Calculated properties

[LAK on r²SCAN geometries] a-InGaZnO (In:Ga:Zn = 4:2:3), Zn atom (bonded to 4 O at 1.92 to 2.04 Å), defect-free, quenched sample 1 (remark: such values missed their lab check; a learned potential made the glass): ⁶⁷Zn C_Q = 17.2 MHz
[r²SCAN+rVV10] T-phase (P4mm) BaTiO₃ (001) layer between two grounded Fe (001) contacts, 17 cation planes thick, ending in BaO, bcc Fe strained to fit the film, abrupt single-domain model (remark: not checked against measurements; sensitive to the k-mesh; carriers spilled into the film in r2SCAN+rVV10, so barriers and fields reflect a pinned band edge, not the interface): out-of-plane internal field E_int in the film (positive if parallel to the polarization) = 0.1 MV/cm